1. CdCr3Ni8O16 (P-4m2): r²SCAN maximum local spin moment 2.110 μ_B
2. HfZrC2 (hafnium zirconium carbide) (R-3m, rhombohedral), -3.6% uniaxial strain along [1-100]: PET-OMat-S (machine-learned potential) E(ε) − E(0) 20.94 meV per atom, σ (uniaxial, tension positive) -14.88 GPa